Ir growth on the Ir(111) surface by thermal ALD with Ir(acac)3/O2/H2 cycles, doses: 10 Pa for 2 s then 100 Pa for 10 s then 100 Pa for 10 s, with 5 s purges, acac: acetylacetonate
functional: a mean-field microkinetic model on RPBE//rev-vdW-DF2 (worse than guessing on published processes)
remark: this model missed its lab check; the model has no sink for the precursor's carbon, so any that stays limits growth; etching; that may be false, as this functional puts deposition too far uphill; etching may be this functional's error
net Ir growth per cycle (100 °C): -40 atoms/nm²
net Ir growth per cycle (200 °C): -1300 atoms/nm²
net Ir growth per cycle (300 °C): -12000 atoms/nm²
net Ir growth per cycle (400 °C): -49000 atoms/nm²

thermal ALD of IrSi on Si-terminated IrSi(011) (axes b < a < c) from IrCl(CO)3, then SiH4, then H2, doses: 10 Pa for 2 s then 100 Pa for 10 s then 100 Pa for 10 s, with 5 s purges
functional: a mean-field microkinetic model on r²SCAN+rVV10//rev-vdW-DF2 (worse than guessing on published processes)
remark: this model missed its lab check; growth from the precursor alone may be false; the model has no sink for the precursor's carbon, so any that stays limits growth; some by-products' volatility is assumed; no growth of IrSi, with solid SiC favoured; that may be false, as this functional puts deposition too far uphill; not yet steady
net Ir growth per cycle (200 °C): 0.00 atoms/nm²
net Si growth per cycle (200 °C): 0.00 atoms/nm²